First-principles data

TM run on In5GaSe3S3 in P3m1 finished: calculated width of the largest electronic gap close to E_F = 0.906 eV, calculated ε(lowest unoccupied) − ε(highest occupied) = 0.906 eV
r2SCAN run on Ge₅Si₄C in #44, neutral silicon vacancy defect (site 2 of 4), 50-atom cell, from the pure elements finished: ΔE_f = 2.7 eV
MS1 run on AgVF₆ in #12, (100) surface plane, 3.9 Å film finished: calculated E_gap = 1.1 eV
HSEsol run on Pd₃Sb₂ in #72, (010) surface plane, 21.7 Å film finished: calculated E_gap = 0.0 eV
PBEsol run on V2GaC in R3m finished: min. optical phonon freq. at Γ (imag. as negative) = 123.8 cm-1
HSE06+D3(BJ) run on Co₂AsTe₂ in #194 (remark: doubtful: it includes the strain energy of another functional's geometry) finished: formation energy from the elements = -0.2 eV per atom
LDA run on Ba2AuAs in Immm finished: calculated E_gap = 0.4 eV
PBEsol run on MgPb2Sn2Se5 in Imm2 finished: min. optical phonon freq. at Γ (imag. as negative) = -34.04 cm-1
TM run on Nb2AlC MAX phase in P63/mmc, Pd substituting for Nb, 1 in 16 (remark: doubtful: it includes the strain energy of another functional's geometry) finished: substitutional energy = 2.3 eV
HSE06+D3(BJ) run on HfZrSe₂Te₂ in #156 finished: DOS within ~0.4 eV of E_F = 0.137 states/eV per atom
PBEsol run on YZrBi in #139 finished: K_0 = 80 GPa
PBEsol+DMFT run on Zr₂TiMnS₆ in #146, iron-for-manganese substitution, 1 in 4 finished: largest persistent d-electron local moment in the paramagnet = 4.035 μ_B, largest equal-time local magnetic moment of any d shell = 4.132 μ_B
BEEF-vdW run on Ta₂WGe₃Si₃ in #5, neutral silicon-on-germanium antisite defect (14-fold site), 27-atom cell, from the pure elements (remark: doubtful: it includes the strain energy of another functional's geometry) finished: ΔE_f = -0.6 eV
MACE-MPA-0 (machine-learned potential) run on Mn₄Co₈Al₂SnSi in #12 finished: K_0 = 177 GPa
PET-OMat-S (machine-learned potential) run on Mg3HgTeSe3 in R3m finished: formation energy from the elements = -0.9 eV per atom
PBEsol run on FrK₂Au₃Bi₂ in #166 finished: calculated E_gap = 0.7 eV